Computed values

Q: What does DFT (r2SCAN) give for LaMg2InSn (Cmcm)?
A: The 5d-projected local density of states at the Fermi level per eV per lanthanum atom is 0.72, the 4f-projected local density of states at the Fermi level per eV per lanthanum atom is 0.074, the 5s-projected local density of states at the Fermi level per eV per indium atom is 0.026, the 5p-projected local density of states at the Fermi level per eV per indium atom is 0.30, the 5s-projected local density of states at the Fermi level per eV per tin atom is 0.025 and the 5p-projected local density of states at the Fermi level per eV per tin atom is 0.23.

Task: estimate the r2SCAN+rVV10 result for NH4CaBr3 (P21).
Answer: Ca-site Vzz 0.69 ×10²¹ V/m², Ca-site field-gradient asymmetry parameter 0.54, magnitude of CQ(Ca) 0.679 MHz, highest zero-field quadrupole resonance frequency of the Ca nuclei 0.141 MHz, N-site Vzz -0.22 ×10²¹ V/m² and N-site field-gradient asymmetry parameter 0.36

Q: What does r2SCAN+rVV10 shifted to the HSE06 gap give for Cs2NaZrI6 (C2/m)?
A: The calculated energy difference ΔE (absorption onset minus band gap) is 0.23 eV, the direct absorption edge (α = 10 μm⁻¹) is 3.89 eV, the direct contribution to the absorption coefficient at 589 nm is 0.22 per μm and the ideal solar cell efficiency η (thickness L = 0.5 μm, direct absorption) is 11.1 %.

Q: What does r2SCAN+rVV10 give for monoclinic AgBi2Se3Cl (P2_1/m)?
A: The mean Bader basin volume V_Bader of Ag is 18.5 Å³, the mean Bader basin volume V_Bader of Bi is 24.0 Å³, the mean Bader basin volume V_Bader of Se is 27.8 Å³ and the mean Bader basin volume V_Bader of Cl is 28.2 Å³.

Q: What does DFT (r2SCAN) give for tetragonal lithium pyrosilicate (P-42_1m)?
A: The mean Bader basin volume V_Bader of Li is 3.1 Å³, the mean Bader basin volume V_Bader of Si is 2.8 Å³ and the mean Bader basin volume V_Bader of O is 17.0 Å³.

Q: What does r2SCAN shifted to the HSE06 gap give for tetragonal Cu2FeGeS4 (I-4)?
A: The long-wavelength index of refraction is 2.84, the ε∞ is 8.08, the refractive index at a wavelength of 589 nm is 3.35, the static electronic birefringence is 0.015, the birefringence (λ = 589 nm) is 0.214 and the direct absorption edge (α = 1 μm⁻¹) is 1.93 eV.

Task: estimate the DFT (r2SCAN) result for As3P (Cmcm).
Answer: mean Bader basin volume V_Bader of As 21.0 Å³ and mean Bader basin volume V_Bader of P 20.6 Å³

Q: What does r2SCAN+U give for clinopyroxene NaFeGe2O6?
A: The Ge–O nearest-neighbor distance is 1.73 angstrom, the Fe–O nearest-neighbor distance is 1.94 angstrom and the Na–O nearest-neighbor distance is 2.41 angstrom.